First-principles data

At the rev-vdW-DF2//r2SCAN+rVV10 level, tricarbonyl(trimethylenemethane)ruthenium adsorbed on a full inhibitor layer of butyltrihydroxysilane (bound by Si(nBu)(OH)3 → SiC4H11O3* + ½ H2; 5.6 per nm²), less one molecule per cell, on pristine TiN(100) (1.78 nm² supercell) (remark: not checked against measurements) shows a molecular adsorption energy (negative if bound) of -0.55 eV.

At the optB88-vdW//r2SCAN+rVV10 level, tetrakis(dimethylamido)hafnium adsorbed on a full inhibitor layer of trimethoxy(propyl)silane (bound by Si(nPr)(OMe)3 → SiC5H13O2* + CH3O*; 1.3 per nm²) on clean (001) surface of C54-type TiSi2 (1.57 nm² supercell) (remark: not checked against measurements; the slab has a lower form) shows a molecular adsorption energy (negative if bound) of -1.02 eV.

At the r2SCAN+rVV10 level, (cyclopentadienyl)tris(dimethylamido)hafnium adsorbed on a full inhibitor layer of isopropanol (bound by iPrOH → C3H7O* + ½ H2; 4.0 per nm²), less one molecule per cell, on bare (110) face of tungsten (1.48 nm² supercell) (remark: not checked against measurements) shows a molecular adsorption energy (negative if bound) of -0.76 eV.

According to HSE06-D3(BJ)//r2SCAN+rVV10, tetrakis(dimethylamido)hafnium adsorbed on a full inhibitor layer of iodoethane (bound by EtI → C2H5* + I*; 1.7 per nm²), less one molecule per cell, on amorphous HfO2 with 6.7 OH per nm² (1.19 nm² cell) (remark: not checked against measurements; includes a rearrangement of the surface; one patch of a glass that a learned potential made) has a molecular adsorption energy (negative if bound) of -1.73 eV.